DFT results

| Crystal | Space group | System | Theory | Result |
|---|---|---|---|---|
| Ba2IrO4 | #139 | (001) biaxial strain, ε_∥ = +2%, ε_⊥ = 0 | DFT-HSE06 | electronic DOS in a window of about ±0.2 eV centered on the Fermi energy 0.435 states/eV per atom; energy relative to the unstrained structure 12.44 meV/atom; ⟨σ_∥⟩ (tension positive) 6.035 GPa |
| MgAuAs | P63/mmc | on the lattice of MgAuP | DFT-r2SCAN | electronic DOS in a window of about ±0.2 eV centered on the Fermi energy 0.174 states/eV per atom |
| MgPd5Cd2 | #139 | - | DFT-PBEsol | electronic DOS in a window of about ±0.2 eV centered on the Fermi energy 0.215 states/eV per atom; arithmetic mean of the Voigt and Reuss shear moduli 45.77 GPa; Young's modulus (Voigt–Reuss–Hill average) 124.2 GPa; stiffness matrix element C11 212.4 GPa; stiffness matrix element C12 80.59 GPa; stiffness matrix element C13 138.3 GPa |
| Ag3Al5 | #47 | constrained to the Ag3Sn5 lattice | r2SCAN+SOC | electronic DOS in a window of about ±0.2 eV centered on the Fermi energy 0.414 states/eV per atom |
| Sn3Ge2Si3 | #156 | at p = 3 GPa | DFT-r2SCAN | electronic DOS in a window of about ±0.2 eV centered on the Fermi energy 0.153 states/eV per atom |
| Ta2MoTe6 | P-6m2 | - | rev-vdW-DF2 | electronic DOS in a window of about ±0.2 eV centered on the Fermi energy 0.648 states/eV per atom |
| Zr4ZnSnC2 | #187 | constrained to the Ta4ZnSnC2 lattice | BEEF-vdW | electronic DOS in a window of about ±0.2 eV centered on the Fermi energy 0.611 states/eV per atom |
| SrTiH4 | #166 | - | DFT-r2SCAN | electronic DOS in a window of about ±0.2 eV centered on the Fermi energy 0.336 states/eV per atom; arithmetic mean of the Voigt and Reuss shear moduli 39.64 GPa; Young's modulus (Voigt–Reuss–Hill average) 100.3 GPa; stiffness matrix element C11 108.2 GPa; stiffness matrix element C12 49.66 GPa; stiffness matrix element C13 40.21 GPa |
| Fe5Ge | #164 | +0.5% biaxial strain parallel to (11-20) | DFT-r2SCAN | electronic DOS in a window of about ±0.2 eV centered on the Fermi energy 0.635 states/eV per atom; spin polarization near E_F -41.91 %; maximum atom-resolved spin moment 2.622 μB |
| CdSc4Ir2 | #166 | - | MS2 | electronic DOS in a window of about ±0.2 eV centered on the Fermi energy 0.661 states/eV per atom |
| Cu2GeSTe2 | #44 | - | r2SCAN+SOC | electronic DOS in a window of about ±0.2 eV centered on the Fermi energy 0.234 states/eV per atom |
| AuGe4GaSb4 | #3 | at p = 3 GPa | WC | electronic DOS in a window of about ±0.2 eV centered on the Fermi energy 0.426 states/eV per atom |